Relaxed structures from a DFT study of these cases, among others:
- a bilayer of PtSSe (Se-Pt-S from the bottom) on H-MoTe2 in AbA BaC stacking; sites lettered from the bottom, anions in capitals, strained to a common lattice
- a bilayer of PtSSe (Se-Pt-S from the bottom) on H-MoTe2 in AbA CbA stacking; sites lettered from the bottom, anions in capitals, strained to a common lattice
- a bilayer of PtSSe (Se-Pt-S from the bottom) on H-MoTe2 midway between AbA BaC and AbA CbA stacking; sites lettered from the bottom, anions in capitals, strained to a common lattice
- a bilayer of PtSSe (Se-Pt-S from the bottom) on H-MoTe2 in AbA AcB stacking; sites lettered from the bottom, anions in capitals, strained to a common lattice
- a bilayer of PtSSe (Se-Pt-S from the bottom) on H-MoTe2 sliding from AbA BaC to AbA CbA stacking; sites lettered from the bottom, anions in capitals, strained to a common lattice
- a bilayer of PtSSe (Se-Pt-S from the bottom) on H-MoTe2 with its upper layer shifted 1/6 of the cell's long diagonal from AbA AcB stacking; sites lettered from the bottom, anions in capitals, strained to a common lattice
- a bilayer of PtSSe (Se-Pt-S from the bottom) on H-MoTe2 with its upper layer shifted 5/12 of the cell's long diagonal from AbA AcB stacking; sites lettered from the bottom, anions in capitals, strained to a common lattice
- a bilayer of PtSSe (Se-Pt-S from the bottom) on H-MoTe2 with its upper layer shifted 7/12 of the cell's long diagonal from AbA AcB stacking; sites lettered from the bottom, anions in capitals, strained to a common lattice

They can include metastable forms, forms that only their symmetry keeps from distorting, and reference structures, such as a clean host or a free molecule. Many lattices were held, and may come from another functional.

A free-standing sheet (1 Mo, 1 Pt, 1 S, 1 Se and 2 Te atoms), relaxed in r2SCAN+rVV10:
6
Lattice="3.0927 -1.7856 0 3.0927 1.7856 0 0 0 24" pbc="T T F"
Te 0 0 6.893
Mo 2.062 0 8.678
Te 0 0 10.464
Se 0 0 14.488
Pt 4.124 0 15.865
S 2.062 0 17.108

A free-standing sheet (1 Mo, 1 Pt, 1 S, 1 Se and 2 Te atoms), relaxed in r2SCAN+rVV10 with the layers' lateral shift held:
6
Lattice="3.0927 -1.7856 0 3.0927 1.7856 0 0 0 24" pbc="T T F"
Te 0.003 0 7.03
Mo 2.062 0 8.815
Te 6.182 0 10.602
Se 1.033 0 14.352
Pt 5.153 0 15.727
S 3.092 0 16.971

A free-standing sheet (1 Mo, 1 Pt, 1 S, 1 Se and 2 Te atoms), relaxed in r2SCAN+rVV10:
6
Lattice="3.0927 -1.7856 0 3.0927 1.7856 0 0 0 24" pbc="T T F"
Te 0 0 7.221
Mo 2.062 0 9.006
Te 0 0 10.794
Se 2.062 0 14.16
Pt 0 0 15.534
S 4.124 0 16.779

A free-standing sheet (1 Mo, 1 Pt, 1 S, 1 Se and 2 Te atoms), relaxed in r2SCAN+rVV10 with the layers' lateral shift held:
6
Lattice="3.0927 -1.7856 0 3.0927 1.7856 0 0 0 24" pbc="T T F"
Te 6.184 0 7.193
Mo 2.062 0 8.977
Te 0.002 0 10.765
Se 2.577 0 14.189
Pt 0.515 0 15.563
S 4.64 0 16.808

A free-standing sheet (1 Mo, 1 Pt, 1 S, 1 Se and 2 Te atoms), relaxed in r2SCAN+rVV10 with the layers' lateral shift held:
6
Lattice="3.0927 -1.7856 0 3.0927 1.7856 0 0 0 24" pbc="T T F"
Te 6.185 0 7.152
Mo 2.062 0 8.938
Te 0 0 10.724
Se 3.093 0 14.23
Pt 1.03 0 15.603
S 5.155 0 16.848

A free-standing sheet (1 Mo, 1 Pt, 1 S, 1 Se and 2 Te atoms), relaxed in r2SCAN+rVV10 with the layers' lateral shift held:
6
Lattice="3.0927 -1.7856 0 3.0927 1.7856 0 0 0 24" pbc="T T F"
Te 0.001 0 7.165
Mo 2.062 0 8.95
Te 6.184 0 10.736
Se 3.609 0 14.218
Pt 1.545 0 15.59
S 5.67 0 16.836

A free-standing sheet (1 Mo, 1 Pt, 1 S, 1 Se and 2 Te atoms), relaxed in r2SCAN+rVV10:
6
Lattice="3.0927 -1.7856 0 3.0927 1.7856 0 0 0 24" pbc="T T F"
Te 0 0 7.197
Mo 2.062 0 8.982
Te 0 0 10.768
Se 4.124 0 14.187
Pt 2.062 0 15.557
S 0 0 16.804

A free-standing sheet (1 Mo, 1 Pt, 1 S, 1 Se and 2 Te atoms), relaxed in r2SCAN+rVV10 with the layers' lateral shift held:
6
Lattice="3.0927 -1.7856 0 3.0927 1.7856 0 0 0 24" pbc="T T F"
Te 6.182 0 7.017
Mo 2.061 0 8.802
Te 0.003 0 10.589
Se 5.152 0 14.364
Pt 3.095 0 15.74
S 1.031 0 16.984

A free-standing sheet (1 Mo, 1 Pt, 1 S, 1 Se and 2 Te atoms), relaxed in rev-vdW-DF2:
6
Lattice="3.094 -1.7863 0 3.094 1.7863 0 0 0 24" pbc="T T F"
Te 0 0 6.914
Mo 2.063 0 8.711
Te 0 0 10.511
Se 0 0 14.434
Pt 4.125 0 15.833
S 2.063 0 17.087

A free-standing sheet (1 Mo, 1 Pt, 1 S, 1 Se and 2 Te atoms), relaxed in rev-vdW-DF2 with the layers' lateral shift held:
6
Lattice="3.094 -1.7863 0 3.094 1.7863 0 0 0 24" pbc="T T F"
Te 0.004 0 7.049
Mo 2.063 0 8.846
Te 6.184 0 10.646
Se 1.034 0 14.299
Pt 5.155 0 15.697
S 3.093 0 16.952

A free-standing sheet (1 Mo, 1 Pt, 1 S, 1 Se and 2 Te atoms), relaxed in rev-vdW-DF2:
6
Lattice="3.094 -1.7863 0 3.094 1.7863 0 0 0 24" pbc="T T F"
Te 0 0 7.252
Mo 2.063 0 9.048
Te 0 0 10.85
Se 2.063 0 14.097
Pt 0 0 15.493
S 4.125 0 16.749

A free-standing sheet (1 Mo, 1 Pt, 1 S, 1 Se and 2 Te atoms), relaxed in rev-vdW-DF2 with the layers' lateral shift held:
6
Lattice="3.094 -1.7863 0 3.094 1.7863 0 0 0 24" pbc="T T F"
Te 6.186 0 7.216
Mo 2.063 0 9.013
Te 0.002 0 10.814
Se 2.578 0 14.133
Pt 0.516 0 15.529
S 4.642 0 16.785

A free-standing sheet (1 Mo, 1 Pt, 1 S, 1 Se and 2 Te atoms), relaxed in rev-vdW-DF2 with the layers' lateral shift held:
6
Lattice="3.094 -1.7863 0 3.094 1.7863 0 0 0 24" pbc="T T F"
Te 6.187 0 7.184
Mo 2.063 0 8.981
Te 0 0 10.78
Se 3.094 0 14.166
Pt 1.03 0 15.561
S 5.158 0 16.818

A free-standing sheet (1 Mo, 1 Pt, 1 S, 1 Se and 2 Te atoms), relaxed in rev-vdW-DF2 with the layers' lateral shift held:
6
Lattice="3.094 -1.7863 0 3.094 1.7863 0 0 0 24" pbc="T T F"
Te 0.001 0 7.202
Mo 2.063 0 8.999
Te 6.187 0 10.798
Se 3.611 0 14.149
Pt 1.545 0 15.542
S 5.673 0 16.8

A free-standing sheet (1 Mo, 1 Pt, 1 S, 1 Se and 2 Te atoms), relaxed in rev-vdW-DF2:
6
Lattice="3.094 -1.7863 0 3.094 1.7863 0 0 0 24" pbc="T T F"
Te 0 0 7.24
Mo 2.063 0 9.037
Te 0 0 10.835
Se 4.125 0 14.112
Pt 2.063 0 15.503
S 0 0 16.762

A free-standing sheet (1 Mo, 1 Pt, 1 S, 1 Se and 2 Te atoms), relaxed in rev-vdW-DF2 with the layers' lateral shift held:
6
Lattice="3.094 -1.7863 0 3.094 1.7863 0 0 0 24" pbc="T T F"
Te 6.185 0 7.038
Mo 2.062 0 8.835
Te 0.003 0 10.635
Se 5.155 0 14.311
Pt 3.096 0 15.708
S 1.032 0 16.963

A free-standing sheet (1 Mo, 1 Pt, 1 S, 1 Se and 2 Te atoms), relaxed in optB86b-vdW:
6
Lattice="3.0907 -1.7844 0 3.0907 1.7844 0 0 0 24" pbc="T T F"
Te 0 0 6.912
Mo 2.06 0 8.71
Te 0 0 10.51
Se 0 0 14.433
Pt 4.121 0 15.833
S 2.06 0 17.088

A free-standing sheet (1 Mo, 1 Pt, 1 S, 1 Se and 2 Te atoms), relaxed in optB86b-vdW with the layers' lateral shift held:
6
Lattice="3.0907 -1.7844 0 3.0907 1.7844 0 0 0 24" pbc="T T F"
Te 0.004 0 7.046
Mo 2.06 0 8.844
Te 6.178 0 10.644
Se 1.033 0 14.299
Pt 5.15 0 15.699
S 3.09 0 16.955

A free-standing sheet (1 Mo, 1 Pt, 1 S, 1 Se and 2 Te atoms), relaxed in optB86b-vdW:
6
Lattice="3.0907 -1.7844 0 3.0907 1.7844 0 0 0 24" pbc="T T F"
Te 0 0 7.248
Mo 2.06 0 9.045
Te 0 0 10.848
Se 2.06 0 14.097
Pt 0 0 15.495
S 4.121 0 16.753

A free-standing sheet (1 Mo, 1 Pt, 1 S, 1 Se and 2 Te atoms), relaxed in optB86b-vdW with the layers' lateral shift held:
6
Lattice="3.0907 -1.7844 0 3.0907 1.7844 0 0 0 24" pbc="T T F"
Te 6.179 0 7.213
Mo 2.061 0 9.01
Te 0.002 0 10.811
Se 2.575 0 14.133
Pt 0.515 0 15.531
S 4.637 0 16.788

A free-standing sheet (1 Mo, 1 Pt, 1 S, 1 Se and 2 Te atoms), relaxed in optB86b-vdW with the layers' lateral shift held:
6
Lattice="3.0907 -1.7844 0 3.0907 1.7844 0 0 0 24" pbc="T T F"
Te 6.181 0 7.179
Mo 2.061 0 8.977
Te 0 0 10.777
Se 3.091 0 14.167
Pt 1.029 0 15.564
S 5.152 0 16.822

A free-standing sheet (1 Mo, 1 Pt, 1 S, 1 Se and 2 Te atoms), relaxed in optB86b-vdW with the layers' lateral shift held:
6
Lattice="3.0907 -1.7844 0 3.0907 1.7844 0 0 0 24" pbc="T T F"
Te 0.001 0 7.196
Mo 2.061 0 8.994
Te 6.18 0 10.793
Se 3.607 0 14.151
Pt 1.544 0 15.546
S 5.667 0 16.805

A free-standing sheet (1 Mo, 1 Pt, 1 S, 1 Se and 2 Te atoms), relaxed in optB86b-vdW:
6
Lattice="3.0907 -1.7844 0 3.0907 1.7844 0 0 0 24" pbc="T T F"
Te 0 0 7.228
Mo 2.06 0 9.026
Te 0 0 10.825
Se 4.121 0 14.12
Pt 2.06 0 15.513
S 0 0 16.774

A free-standing sheet (1 Mo, 1 Pt, 1 S, 1 Se and 2 Te atoms), relaxed in optB86b-vdW with the layers' lateral shift held:
6
Lattice="3.0907 -1.7844 0 3.0907 1.7844 0 0 0 24" pbc="T T F"
Te 6.179 0 7.035
Mo 2.06 0 8.833
Te 0.003 0 10.633
Se 5.149 0 14.311
Pt 3.093 0 15.709
S 1.031 0 16.966

A free-standing sheet (1 Mo, 1 Pt, 1 S, 1 Se and 2 Te atoms), relaxed in LDA:
6
Lattice="3.0537 -1.7631 0 3.0537 1.7631 0 0 0 24" pbc="T T F"
Te 0 0 6.97
Mo 2.036 0 8.746
Te 0 0 10.525
Se 0 0 14.425
Pt 4.072 0 15.803
S 2.036 0 17.031

A free-standing sheet (1 Mo, 1 Pt, 1 S, 1 Se and 2 Te atoms), relaxed in LDA with the layers' lateral shift held:
6
Lattice="3.0537 -1.7631 0 3.0537 1.7631 0 0 0 24" pbc="T T F"
Te 0.003 0 7.12
Mo 2.035 0 8.897
Te 6.105 0 10.676
Se 1.02 0 14.275
Pt 5.088 0 15.652
S 3.053 0 16.881

A free-standing sheet (1 Mo, 1 Pt, 1 S, 1 Se and 2 Te atoms), relaxed in LDA:
6
Lattice="3.0537 -1.7631 0 3.0537 1.7631 0 0 0 24" pbc="T T F"
Te 0 0 7.355
Mo 2.036 0 9.131
Te 0 0 10.914
Se 2.036 0 14.038
Pt 0 0 15.416
S 4.072 0 16.646

A free-standing sheet (1 Mo, 1 Pt, 1 S, 1 Se and 2 Te atoms), relaxed in LDA with the layers' lateral shift held:
6
Lattice="3.0537 -1.7631 0 3.0537 1.7631 0 0 0 24" pbc="T T F"
Te 6.105 0 7.317
Mo 2.037 0 9.093
Te 0.002 0 10.875
Se 2.544 0 14.077
Pt 0.509 0 15.454
S 4.582 0 16.685

A free-standing sheet (1 Mo, 1 Pt, 1 S, 1 Se and 2 Te atoms), relaxed in LDA with the layers' lateral shift held:
6
Lattice="3.0537 -1.7631 0 3.0537 1.7631 0 0 0 24" pbc="T T F"
Te 6.106 0 7.274
Mo 2.037 0 9.051
Te 0.001 0 10.831
Se 3.054 0 14.121
Pt 1.017 0 15.496
S 5.091 0 16.728

A free-standing sheet (1 Mo, 1 Pt, 1 S, 1 Se and 2 Te atoms), relaxed in LDA with the layers' lateral shift held:
6
Lattice="3.0537 -1.7631 0 3.0537 1.7631 0 0 0 24" pbc="T T F"
Te 0.001 0 7.293
Mo 2.036 0 9.07
Te 6.106 0 10.849
Se 3.564 0 14.104
Pt 1.525 0 15.476
S 5.599 0 16.709

A free-standing sheet (1 Mo, 1 Pt, 1 S, 1 Se and 2 Te atoms), relaxed in LDA:
6
Lattice="3.0537 -1.7631 0 3.0537 1.7631 0 0 0 24" pbc="T T F"
Te 0 0 7.345
Mo 2.036 0 9.123
Te 0 0 10.9
Se 4.072 0 14.053
Pt 2.036 0 15.423
S 0 0 16.658

A free-standing sheet (1 Mo, 1 Pt, 1 S, 1 Se and 2 Te atoms), relaxed in LDA with the layers' lateral shift held:
6
Lattice="3.0537 -1.7631 0 3.0537 1.7631 0 0 0 24" pbc="T T F"
Te 6.105 0 7.098
Mo 2.036 0 8.875
Te 0.002 0 10.654
Se 5.088 0 14.297
Pt 3.055 0 15.674
S 1.018 0 16.903

A free-standing sheet (1 Mo, 1 Pt, 1 S, 1 Se and 2 Te atoms), relaxed in r2SCAN+rVV10 with the layers' lateral shift held:
6
Lattice="3.0927 -1.7856 0 3.0927 1.7856 0 0 0 24" pbc="T T F"
Te 3.092 1.782 7.098
Mo 2.062 0 8.883
Te 3.093 -1.782 10.669
Se 3.093 0.444 14.283
Pt 1.03 0.448 15.658
S 5.155 0.447 16.902
